free-standing monolayer PdSe2 (pentagonal)
functional: r2SCAN+rVV10
remark: such values missed their lab check
valence band maximum relative to the vacuum level: -5.61 eV